First-principles data

* Pd20Te7 (#148): r2SCAN meta-GGA energy of formation -0.28 eV per atom
* Ca2TaMoO6 (#12): r2SCAN+U energy of formation -3.07 eV per atom
* Cu4NiSi2S7 (P1): r2SCAN meta-GGA energy of formation -0.55 eV per atom
* K2MnP2S6 (#14): r2SCAN+rVV10 energy of formation -0.92 eV per atom
* BaGa2H2 (P-3m1): r2SCAN meta-GGA energy of formation -0.56 eV per atom
* Ge5Se6 (#12): r2SCAN meta-GGA energy of formation -0.15 eV per atom
* Sb2Te2Se (#160): r2SCAN+rVV10 energy of formation -0.16 eV per atom
* MgCd2Se3 (#44): r2SCAN+rVV10 energy of formation -0.97 eV per atom
* trimanganese silicide (#225): r2SCAN meta-GGA energy of formation -0.20 eV per atom [observed: formation enthalpy -103 kJ/mol (298 K)]
* cesium hexafluoroaurate(V) (#148): r2SCAN meta-GGA energy of formation -1.72 eV per atom
* Ba2NiRuO6 (#166): r2SCAN+U energy of formation -2.06 eV per atom
* Sr4CrMoO8 (#12): r2SCAN+U energy of formation -2.85 eV per atom
* LiFeSi2O6 (C2/c): r2SCAN+U energy of formation -2.68 eV per atom
* Gd3BiO7 (#63): r2SCAN meta-GGA energy of formation -2.91 eV per atom
* V3S (P42/nbc): r2SCAN meta-GGA energy of formation -0.63 eV per atom
* SrCa2F6 (#139): r2SCAN meta-GGA energy of formation -4.23 eV per atom